Computed values

Within r²SCAN+D3(BJ), C2H6Zn (No. 14) is found to have a shortest Zn–neighbor distance in the first coordination shell of 1.927 angstrom and a distance from Zn to its farthest first-shell neighbor of 1.931 angstrom.

Within DFT-r2SCAN, MgZn2 (No. 15) is found to have a shortest Zn–neighbor distance in the first coordination shell of 2.694 angstrom and a distance from Zn to its farthest first-shell neighbor of 3.130 angstrom.

HgZn3SSe3 (Cm) was studied in DFT-r2SCAN, where its shortest Zn–neighbor distance in the first coordination shell equals 2.341 angstrom and its distance from Zn to its farthest first-shell neighbor equals 2.481 angstrom.

Within DFT-HSE06, Cd2Zn2Se3Te (C2) is found to have a shortest Zn–neighbor distance in the first coordination shell of 2.478 angstrom and a distance from Zn to its farthest first-shell neighbor of 2.641 angstrom.